First-principles data

We ran DFT (PBEsol) on Lu3CuO6 (P-1, #2) (+3% uniaxial strain along [100]) (remark: without LO-TO splitting) and found that its top optical phonon is 629 cm-1. When WAu3 (Pmmm, #47) (on the lattice of WPt3) is calculated with PET-OMAD-S (machine-learned potential) (remark: without LO-TO splitting), the top optical phonon is 206 cm-1. When KLaSn2O6 (Imm2, #44) is calculated with DFT-LDA (remark: without LO-TO splitting), the top optical phonon is 731 cm-1. When MnPd2In (Fm-3m, #225) is calculated with HSE06 hybrid DFT (remark: without LO-TO splitting), the top optical phonon is 182 cm-1. We ran BEEF-vdW on BaCd2N2 (P-3m1) (remark: without LO-TO splitting) and found that its top optical phonon is 336 cm-1. We ran SOGGA on B2 AuMg (Pm-3m) (+1.5% biaxial strain in the (001) plane) (remark: without LO-TO splitting) and found that its top optical phonon is 213 cm-1. We ran DFT-LDA on γ′-Ni3Al (Pm-3m, #221) (remark: without LO-TO splitting) and found that its top optical phonon is 354 cm-1. We ran DFT (PBEsol) on V2Au (C2/m, #12) (-2.4% uniaxial strain along [001], other dimensions held) (remark: without LO-TO splitting) and found that its top optical phonon is 322 cm-1. We ran DFT (PBEsol) on TlAuI2 (C2/m) (-0.5% uniaxial strain along [001]) (remark: without LO-TO splitting) and found that its top optical phonon is 200 cm-1. When ScRuNiIn (F-43m, #216) is calculated with DFT (PBEsol) (remark: without LO-TO splitting), the top optical phonon is 238 cm-1. When SrScZn4 (Pmmm, #47) is calculated with PET-OMat-S (machine-learned potential) (remark: without LO-TO splitting), the top optical phonon is 205 cm-1. We ran SevenNet-l3i5 (machine-learned potential) on SnGe3 (R-3m) (remark: without LO-TO splitting) and found that its top optical phonon is 220 cm-1.